transition-state theory on HSE06-D3(BJ)//r2SCAN+rVV10 run on methylated amorphous SiO2 (a model of SiOCH), with 2.8 Si-CH3 and 1.4 OH per nm², bis(ethylcyclopentadienyl)ruthenium adsorbed on a full inhibitor layer of 1,3-diisopropylimidazol-2-ylidene (bound by IiPr + H* → C9H17N2*; 0.7 per nm²), 1.45 nm² cell, gas at 10 Pa (remark: not checked against measurements; one patch of a glass that a learned potential made; the slab may have a lower form; with estimated vibrations) finished: log10 of the equilibrium fractional coverage of the molecular (non-dissociated) precursor state at 250 °C, ignoring its reactions = -6.6